formula, space group, functional, unscreened plasma energy of the conduction electrons [eV], smallest principal value of unscreened ħω_p [eV], position of the lowest plasmon resonance [eV], opaque-surface solar absorptance α_sol [%], visible light transmittance of a 10 nm film [%], hyperbolic window width [eV]
Zr2RhGe, #26, r²SCAN, 2.63, 1.92, 16.41, 42, 20, 0.00